Simulation summary

[r²SCAN] hexagonal ordered ScMgIn0.5Ga0.5 (P-6m2, #187): magnetic moment = 0.03 μB per atom
[r²SCAN] tetragonal F1 S2 Sn1 Sr1 (P4/nmm, #129): daylight through a 10 nm film = 71 %, width of hyperbolic range = 1.08 eV, mean interband ε2 from 800 to 2500 nm = 0.65
[r2SCAN+U] monoclinic V3O7 (trivanadium heptoxide) (C2/c, #15): bulk modulus = 83 GPa
[r²SCAN] tetragonal Au1 La8 Rh5 (I-4, #82): states at Fermi level with spin-orbit coupling = 0.27 per eV per atom
[r2SCAN+U] MnF2 (Pa-3): field gradient Vzz (Mn) = 3.90 ×10²¹ V/m², field gradient's asymmetry (Mn) = 0.00, quadrupole coupling size (Mn) = 31.1 MHz, highest NQR line (Mn) = 9.34 MHz, field gradient Vzz (F) = -5.50 ×10²¹ V/m², field gradient's asymmetry (F) = 0.01
[r²SCAN] rhombohedral Co3 Mg1 Si7 (R-3c, #167): formation energy = -0.24 eV per atom
[r2SCAN+U] CsCoRuF6 (P-1): mean Bader charge (Cs) = 0.95 e, mean Bader charge (Co) = 1.57 e, mean Bader charge (Ru) = 1.81 e, mean Bader charge (F) = -0.72 e
[r²SCAN] monoclinic Ir2 La1 Sn2 (P21/m, #11): colour CIELAB (L*) = 75, colour CIELAB (a*) = 4, colour CIELAB (b*) = 4, colour CIELAB (C*) = 5
[r²SCAN] tetragonal Ca1 Ge2 Mg4 (P42/mnm, #136): resistivity times mean free path along worst axis = 34.1 ×10⁻¹⁶ Ω m²
[r²SCAN] orthorhombic Pd1 Pt4 Rh1 (Fddd, #70): volume = 15.0 Å³ per atom
[r²SCAN] tetragonal B12 Ba1 Y1 (P4/mmm, #123): shear modulus = 117 GPa, Young's modulus = 285 GPa, Poisson ratio = 0.21, density = 4.07 g/cm³, hydrostatic bulk modulus = 166 GPa, universal anisotropy index = 1.4
[r²SCAN] Mg2Pd3Ga (Cmmm): field gradient Vzz (Ga) = -0.55 ×10²¹ V/m², field gradient's asymmetry (Ga) = 0.02, quadrupole coupling size (Ga) = 2.27 MHz, highest NQR line (Ga) = 1.13 MHz
[r²SCAN] orthorhombic Ga2 N1 Ta4 (Pbam, #55): volume = 15.4 Å³ per atom
[r²SCAN] LaSc4Pd5 (P4/mmm): field gradient Vzz (La) = -20.9 ×10²¹ V/m², field gradient's asymmetry (La) = 0.00, quadrupole coupling size (La) = 104 MHz, highest NQR line (La) = 22.3 MHz
[r²SCAN] Ta4Nb3Rh (P4/mmm): plasma frequency = 5.81 eV, rms Fermi velocity = 4.72 ×10⁵ m/s, resistivity times mean free path = 7.45 ×10⁻¹⁶ Ω m², lowest plasma frequency = 4.43 eV, highest plasma frequency = 6.39 eV, resistivity times mean free path along best axis = 6.16 ×10⁻¹⁶ Ω m²
[r²SCAN] monoclinic Ca2 Mg1 O6 Ta1 (P21/c, #14): log moment slope with log volume = 0.22, hydrostatic bulk modulus = 138 GPa